Calculated properties

(110)-oriented B1 N1 surface (#216), slab thickness 19.1 Å, 1×1 surface unit cell, geometry optimized, interplanar distance at the cut 1.28 Å, mixed B/N termination on both faces, B at depth 0.21 Å from the uppermost atom by r²SCAN => outward displacement from the bulk site -0.21 Å, lateral displacement from the bulk site 0.19 Å, Bader charge 2.27 e, shortest B-N distance 1.453 Å
Al7 In1 N8 (#8), bismuth substituting for indium (Bi_In), alloy with ordered site occupancies by r2SCAN with HSE06 band edges (remark: such peaks were too low in GaN) => emission peak if radiative (electron capture at charge +2) 2.01 eV
HfO2 (Pca21), interstitial H next to interstitial H, charge 0, C1 symmetry, local vibrational mode: the 3rd highest of 4, mainly a rattling of the whole H2 molecule by RPBE at r2SCAN's lattice => harmonic wavenumber 965 cm-1
amorphous phase of In-Ga-Zn-O with 3:2:1 cation stoichiometry, O atom (bonded to 1 In, 1 Ga and 1 Zn at 1.81 to 2.08 Å), pristine, quenched model 1 by r²SCAN (remark: such values missed their lab check; a learned potential made the glass) => quadrupole coupling C_Q of ¹⁷O 4.08 MHz, field-gradient asymmetry η 0.88
amorphous phase of In-Ga-Zn-O with 1:3:2 cation stoichiometry, Ga atom (bonded to 4 O at 1.87 to 1.96 Å), pristine, quenched model 2 by HSE06 on r2SCAN geometries (remark: such values missed their lab check; a learned potential made the glass; the sign means little, as η is near 1) => quadrupole coupling C_Q of ⁷¹Ga -16.7 MHz
bare Cu(111), reaction [C4H9S]* + AlMe2(OiPr) → Me* + [C4H9S]AlMe(OiPr) (AlMe2(OiPr) = isopropoxodimethylaluminium) at a full inhibitor layer of butanethiol (bound by BuSH → C4H9S* + ½ H2; 6.1 per nm²), 1.48 nm² cell, gas at 10 Pa by transition-state theory on r2SCAN+rVV10 (remark: not checked against measurements; from a constrained structure, not a true saddle; the final products' energy is unknown; with estimated vibrations) => log10 of the net rate per site in s⁻¹, ignoring competing reactions (150 °C) -40.2, log10 of the net rate per site in s⁻¹, ignoring competing reactions (250 °C) -32.9, log10 of the net rate per site in s⁻¹, ignoring competing reactions (350 °C) -27.8
B3 AlP, yttrium substituting for aluminum (Y_Al), uncharged defects, concentration 1×10^20 cm^-3 by HSE06 (partly with r2SCAN force constants) + T-matrix and Boltzmann transport (remark: the same calculation in r2SCAN missed its lab check; from a small supercell, whose images affect the defect strongly) => reduction of the lattice thermal conductivity at 300 K 59 %, added thermal resistivity at 300 K 14 m K/kW
electron-attachment-induced fragmentation of vapor-phase AlF₂(NH₂) into AlF(NH₂)⁻ and neutral F by ωB97M-V//ωB97X-D3(BJ) (remark: not checked against measurements) => thermochemical threshold energy at 0 K 5.29 eV